Simulation summary

compound  space group  case  theory  remark  result
α-Al₂O₃  R3̄c  interstitial Ta, charge 0, spin 1/2, about C1 symmetry, nucleus: O with 3 Al at 1.81 to 1.93 Å and 1 Ta at 2.18 Å, 2.18 Å from the atom with the most spin  hybrid DFT (HSE06)  -  isotropic ¹⁷O hyperfine coupling a -0.57 MHz; axial ¹⁷O hyperfine coupling b (A∥ = a + 2b) -5.12 MHz; net spin on the atom (in its Voronoi cell) 0.050 electrons; net p spin on the atom (in its PAW sphere) 0.014 electrons
hexagonal La₂O₃  -  substitutional vanadium impurity at the La site, charge 0, spin 1, about C3v symmetry, nucleus: O with 5 La at 2.43 to 2.80 Å, 3.46 Å from the atom with the most spin, mean of 3 alike  hybrid DFT (HSE06)  -  isotropic ¹⁷O hyperfine coupling a -0.48 MHz; axial ¹⁷O hyperfine coupling b (A∥ = a + 2b) -0.32 MHz; quadrupole coupling eQVzz/h of ¹⁷O 1.22 MHz; field-gradient asymmetry η 0.11; net spin on the atom (in its Voronoi cell) 0.002 electrons; net p spin on the atom (in its PAW sphere) 0.001 electrons
bixbyite In2O3  Ia-3  Hf on In's site next to interstitial F, charge +1, spin 1/2, on the In site with 6 O at a mean 2.19 Å, about C1 symmetry, nucleus: O with 1 Hf at 2.12 Å, 2 In at 2.13 to 2.34 Å and 1 F at 2.23 Å, with the most spin  r2SCAN on HSE06 geometries  a lower, rearranged state exists; in a test radical the isotropic part was over 25% off the all-electron value  isotropic ¹⁷O hyperfine coupling a -99.1 MHz; axial ¹⁷O hyperfine coupling b (A∥ = a + 2b) -118 MHz
HfZrO4  Pc  Sr on Hf's site, polar orthorhombic phase, Hf and Zr in alternate (001) planes, charge -1, spin 1/2, about C1 symmetry, nucleus: O with 1 Hf at 2.08 Å, 1 O at 2.08 Å, 1 Zr at 2.10 Å and 1 Sr at 2.34 Å, with the most spin  PBEsol on HSE06 geometries  this charge is never the stable one  isotropic ¹⁷O hyperfine coupling a -35.1 MHz; axial ¹⁷O hyperfine coupling b (A∥ = a + 2b) -78.4 MHz; quadrupole coupling eQVzz/h of ¹⁷O -7.59 MHz; net spin on the atom (in its Voronoi cell) 0.498 electrons
alpha-quartz SiO₂  P3₂21  substitutional Zr impurity at the Si site paired with a substitutional Hf impurity at the Si site, charge -1, spin 1/2, about C1 symmetry, nucleus: O with 1 Hf at 1.92 Å and 1 Zr at 1.98 Å, 1.98 Å from the atom with the most spin  r2SCAN on HSE06 geometries  a lower, rearranged state exists; in a test radical the isotropic part was over 25% off the all-electron value  isotropic ¹⁷O hyperfine coupling a -8.44 MHz; axial ¹⁷O hyperfine coupling b (A∥ = a + 2b) -10.1 MHz
HfO₂  Pca2₁  interstitial H paired with a substitutional Y impurity at the Hf site, charge +1, spin 1/2, about C1 symmetry, nucleus: O with 3 Hf at 2.08 to 2.18 Å and 1 Y at 3.06 Å, 2.72 Å from the atom with the most spin  r2SCAN on HSE06 geometries  the electron may be partly the host's own; in a test radical the isotropic part was over 25% off the all-electron value  isotropic ¹⁷O hyperfine coupling a -11.7 MHz; axial ¹⁷O hyperfine coupling b (A∥ = a + 2b) -11.5 MHz
zircon-type HfSiO₄  -  substitutional Ti impurity at the Hf site paired with a Si antisite on the Hf site, charge -1, spin 1/2, about Cs symmetry, nucleus: O with 1 Si at 1.63 Å, 1 Ti at 1.97 Å and 1 Hf at 2.17 Å, 1.97 Å from the atom with the most spin  DD-PBE0 on HSE06 geometries  -  isotropic ¹⁷O hyperfine coupling a 6.08 MHz; axial ¹⁷O hyperfine coupling b (A∥ = a + 2b) -1.93 MHz; quadrupole coupling eQVzz/h of ¹⁷O -2.64 MHz; net spin on the atom (in its Voronoi cell) 0.018 electrons
ZnGaInO₄  P2/m  substitutional Os impurity at the Ga site, Ga and Zn ordered in rows, charge 0, spin 3/2, about Cs symmetry, nucleus: O with 1 Ga at 1.84 Å, 1 Os at 1.96 Å and 1 Zn at 2.03 Å, 1.96 Å from the atom with the most spin, mean of 2 alike  hybrid DFT (HSE06)  -  isotropic ¹⁷O hyperfine coupling a -13.0 MHz; axial ¹⁷O hyperfine coupling b (A∥ = a + 2b) 3.43 MHz; quadrupole coupling eQVzz/h of ¹⁷O 4.63 MHz; field-gradient asymmetry η 0.60; net spin on the atom (in its Voronoi cell) 0.178 electrons; net s spin on the atom (in its PAW sphere) 0.005 electrons
argutite (GeO₂)  -  oxygen divacancy, charge +1, spin 1/2, about C2h symmetry, nucleus: O with 3 Ge at 1.87 to 1.92 Å, 4.45 Å from the atom with the most spin, mean of 2 alike  hybrid DFT (HSE06)  -  isotropic ¹⁷O hyperfine coupling a -3.03 MHz; axial ¹⁷O hyperfine coupling b (A∥ = a + 2b) -0.44 MHz; quadrupole coupling eQVzz/h of ¹⁷O 7.97 MHz; field-gradient asymmetry η 0.09; net spin on the atom (in its Voronoi cell) 0.003 electrons; net p spin on the atom (in its PAW sphere) 0.002 electrons
MgO  Fm-3m  Ti on Mg's site next to a vacancy of Mg, charge +2, spin 1, about C2v symmetry, nucleus: O with 6 Mg at 2.08 to 2.14 Å, 2.95 Å from the atom with the most spin, mean of 4 alike  DD-PBE0 on HSE06 geometries  HSE06, which gave the structure, may spread the hole too far  isotropic ¹⁷O hyperfine coupling a -1.25 MHz; axial ¹⁷O hyperfine coupling b (A∥ = a + 2b) -2.24 MHz; quadrupole coupling eQVzz/h of ¹⁷O -0.69 MHz; net spin on the atom (in its Voronoi cell) 0.023 electrons
C-type Y₂O₃  -  O self-interstitial paired with the O self-interstitial, charge +1, spin 1/2, about C1 symmetry, nucleus: O with 4 Y at 2.22 to 2.35 Å, 2.95 Å from the atom with the most spin  r2SCAN on HSE06 geometries  in a test radical the isotropic part was over 25% off the all-electron value  isotropic ¹⁷O hyperfine coupling a -3.71 MHz; axial ¹⁷O hyperfine coupling b (A∥ = a + 2b) -4.15 MHz
monoclinic ZrO₂  P2₁/c  interstitial F paired with a substitutional Nb impurity at the Zr site, charge -2, spin 1, about C1 symmetry, nucleus: O with 3 Zr at 2.15 to 2.26 Å and 1 Nb at 2.18 Å, 2.18 Å from the atom with the most spin  hybrid DFT (HSE06)  -  isotropic ¹⁷O hyperfine coupling a 0.93 MHz; axial ¹⁷O hyperfine coupling b (A∥ = a + 2b) 2.09 MHz; quadrupole coupling eQVzz/h of ¹⁷O 0.97 MHz; field-gradient asymmetry η 0.86; net spin on the atom (in its Voronoi cell) 0.065 electrons; net p spin on the atom (in its PAW sphere) 0.012 electrons
antiferrodistortive TiSrO₃  -  substitutional Rh impurity at the Ti site, charge 0, spin 1/2, about C1 symmetry, nucleus: O with 2 Ti at 1.93 to 1.98 Å and 2 Sr at 2.64 to 2.68 Å, 4.26 Å from the atom with the most spin  PBEsol on HSE06 geometries  some of the distortion may be the host's own  isotropic ¹⁷O hyperfine coupling a -1.09 MHz; axial ¹⁷O hyperfine coupling b (A∥ = a + 2b) -1.96 MHz; quadrupole coupling eQVzz/h of ¹⁷O -0.77 MHz; net spin on the atom (in its Voronoi cell) 0.012 electrons
monoclinic Ga₂O₃  -  substitutional N impurity at the O site paired with a substitutional Mg impurity at the Ga site, charge +3, spin 1/2, on the O site with 3 Ga at a mean 1.91 Å and the Ga site with 6 O at a mean 2.00 Å, about C1 symmetry, nucleus: O with 1 N at 1.34 Å, 1 Ga at 1.98 Å and 1 Mg at 2.17 Å, 1.34 Å from the atom with the most spin  r2SCAN on HSE06 geometries  in a test radical the isotropic part was over 25% off the all-electron value  isotropic ¹⁷O hyperfine coupling a -31.7 MHz; axial ¹⁷O hyperfine coupling b (A∥ = a + 2b) -27.2 MHz
anatase TiO₂  -  substitutional Co impurity at the Ti site, charge 0, spin 1/2, about C2v symmetry, nucleus: O with 3 Ti at 1.93 to 1.98 Å, 3.83 Å from the atom with the most spin, mean of 4 alike  r2SCAN on HSE06 geometries  a lower, rearranged state exists; in a test radical the isotropic part was over 25% off the all-electron value  isotropic ¹⁷O hyperfine coupling a -1.82 MHz; axial ¹⁷O hyperfine coupling b (A∥ = a + 2b) -1.42 MHz
ZrSiO4  I41/amd  F on O's site, charge 0, spin 1/2, about Cs symmetry, nucleus: O with 1 Si at 1.63 Å and 2 Zr at 2.20 to 2.26 Å, 2.26 Å from the atom with the most spin  PBEsol on HSE06 geometries  this charge is never the stable one  isotropic ¹⁷O hyperfine coupling a 4.70 MHz; axial ¹⁷O hyperfine coupling b (A∥ = a + 2b) -0.48 MHz; net spin on the atom (in its Voronoi cell) 0.023 electrons
h-BN  P63/mmc  O on N's site next to Si on B's site, at the measured lattice, charge -1, spin 1/2, about C1 symmetry, nucleus: O with 2 B at 1.39 to 1.40 Å, part of the defect, 2.37 Å from the atom with the most spin  r2SCAN on HSE06 geometries  this charge is never the stable one; in a test radical the isotropic part was over 25% off the all-electron value  isotropic ¹⁷O hyperfine coupling a -84.6 MHz; axial ¹⁷O hyperfine coupling b (A∥ = a + 2b) -9.69 MHz